First-principles data

Crystal & Case & Theory & Remark & Result \\
\hline
CH3C(C)CHC(CH3)CHO* + O* → CH3C(C)CHC(CH3)CO* + OH* on Ru(0001) & - & harmonic transition-state theory on rev-vdW-DF2 & this method missed its lab check on barriers; a lower path, on which other bonds change too, may exist & base-10 logarithm of the per-site forward rate constant in s⁻¹ at 200 °C and unit coverages -1.5; base-10 logarithm of the per-site forward rate constant in s⁻¹ at 300 °C and unit coverages 1.1; base-10 logarithm of the per-site forward rate constant in s⁻¹ at 400 °C and unit coverages 2.9; log10 of the reverse rate coefficient in s⁻¹ per surface site at 300 °C, for unit coverages of the reacting species 0.8 \\
decomposition of surface-bound cyclo[CH(SiCl)CHCHCHCH] to surface cyclopentadienyl and surface SiCl on TaSi2(10-12) terminated by Si & - & harmonic transition-state theory on RPBE//rev-vdW-DF2 & - & 200 °C forward rate constant, log10(k/s⁻¹) 7.7; 300 °C forward rate constant, log10(k/s⁻¹) 8.9; 400 °C forward rate constant, log10(k/s⁻¹) 9.7; log10 of the reverse rate coefficient in s⁻¹ per surface site at 300 °C, for unit coverages of the reacting species 4.9 \\
decomposition of surface-bound CH2C(O)CHC(O)O to surface-bound CH2C(O)CHCO and oxygen adatom on Cu(111) & - & harmonic transition-state theory on RPBE//rev-vdW-DF2 & - & 200 °C forward rate constant, log10(k/s⁻¹) 4.2; 300 °C forward rate constant, log10(k/s⁻¹) 5.9; 400 °C forward rate constant, log10(k/s⁻¹) 7.1; log10 of the reverse rate coefficient in s⁻¹ per surface site at 300 °C, for unit coverages of the reacting species 9.8 \\
MoF5* + Al* → MoF4* + AlF* on Mo(110) & - & harmonic transition-state theory on r2SCAN+rVV10//rev-vdW-DF2 & the same calculation in rev-vdW-DF2 missed its lab check on barriers; only an estimate, as no saddle converged & base-10 logarithm of the per-site forward rate constant in s⁻¹ at 200 °C and unit coverages 7.1; base-10 logarithm of the per-site forward rate constant in s⁻¹ at 300 °C and unit coverages 8.0; base-10 logarithm of the per-site forward rate constant in s⁻¹ at 400 °C and unit coverages 8.7; log10 of the reverse rate coefficient in s⁻¹ per surface site at 300 °C, for unit coverages of the reacting species -3.4 \\
reaction AlH(iPr-amd)* → AlH* + iPr-amd* on Al/Ni-terminated NiAl(110) & iPr-amd: N,N'-diisopropylacetamidinate & harmonic transition-state theory on RPBE//rev-vdW-DF2 & the saddle has no imaginary mode on a rigid slab & 200 °C forward rate constant, log10(k/s⁻¹) -15.1; 300 °C forward rate constant, log10(k/s⁻¹) -10.5; 400 °C forward rate constant, log10(k/s⁻¹) -7.3; log10 of the reverse rate coefficient in s⁻¹ per surface site at 300 °C, for unit coverages of the reacting species 3.7 \\
SiCl3N(CH3)2* dissociation to N(CH3)2* + SiCl3* on Mo5Si3(110)-Si & - & harmonic transition-state theory on optB88-vdW//rev-vdW-DF2 & the same calculation in rev-vdW-DF2 missed its lab check on barriers; only an estimate, as no saddle converged; further bonds break past the saddle & 200 °C forward rate constant, log10(k/s⁻¹) 4.4; 300 °C forward rate constant, log10(k/s⁻¹) 5.6; 400 °C forward rate constant, log10(k/s⁻¹) 6.4; log10 of the reverse rate coefficient in s⁻¹ per surface site at 300 °C, for unit coverages of the reacting species -4.2; log10 γ at 300 °C, γ = reaction probability per gas-surface collision -6.0 \\
CH2C(CH2)NH* → CH2C(CH2)N* + H* on the Si-terminated NiSi2(111) surface & - & harmonic transition-state theory on optB88-vdW//rev-vdW-DF2 & the same calculation in rev-vdW-DF2 missed its lab check on barriers & 200 °C forward rate constant, log10(k/s⁻¹) 0.3; 300 °C forward rate constant, log10(k/s⁻¹) 2.5; 400 °C forward rate constant, log10(k/s⁻¹) 4.1; log10 of the reverse rate coefficient in s⁻¹ per surface site at 300 °C, for unit coverages of the reacting species 4.2 \\
reaction Ta((CH3)3CN)(N(CH3)2)(NH3)* → Ta((CH3)3CN)(HN(CH3)2)(NH2)* on N-terminated ε-TaN(10-11) & - & harmonic transition-state theory on optB88-vdW//rev-vdW-DF2 & the same calculation in rev-vdW-DF2 missed its lab check on barriers & 200 °C forward rate constant, log10(k/s⁻¹) -2.3; 300 °C forward rate constant, log10(k/s⁻¹) 0.4; 400 °C forward rate constant, log10(k/s⁻¹) 2.2; log10 of the reverse rate constant in s⁻¹ at 300 °C -0.7 \\